Simulation summary

compound & symmetry & functional & result \\
\hline
Tl3CeSe3 & P21/m & r2SCAN+rVV10 & magnitude of m$_s$(Ce) with SOC 0.98 Bohr magnetons \\
TiTaFe$_4$ & P-3m1 & r2SCAN & magnitude of m$_s$(Ti) with SOC 0.97 Bohr magnetons; magnitude of m$_s$(Ta) with SOC 0.31 Bohr magnetons; magnitude of m$_s$(Fe) with SOC 2.50 Bohr magnetons; net spin moment with SOC 7.75 μB per formula unit \\
LaAg2TeO6 & P21/c & r2SCAN & magnitude of m$_s$(Ag) with SOC 0.21 Bohr magnetons; net spin moment with SOC 0.99 μB per formula unit \\
KLiPu2S4 & Cmcm & r2SCAN & magnitude of m$_s$(Pu) with SOC 4.54 Bohr magnetons; net spin moment with SOC 9.68 μB per formula unit \\